DFT results

At the HSE06 level, isolated chlorine adatom on an unsupported 2H-WS2 monolayer (remark: such sites, shapes and spins missed their lab check) shows an overall spin moment when the charge is +1 of 0.0 μ_B, a Cl–S bond length to the nearest neighbor (q = +1) of 2.00 Å, a Cl atom height h relative to the outer atomic plane of the sheet at charge +1 of 1.89 Å, a Bader charge of Cl for the defect in charge state +1 of -0.14 e, an overall spin moment when the charge is 0 of 1 μ_B and a Cl–S bond length to the nearest neighbor (q = 0) of 2.49 Å.
At the r2SCAN+rVV10 level, NH3 on a Si(100)-(2×1) slab whose dimers each hold one OH and one H, with all OH on the same side of the row (adsorbed as the whole molecule, 0.85 per square nanometre) (remark: not checked against measurements) shows an electronic adsorption energy ΔE_ads, exothermic negative of -0.72 eV.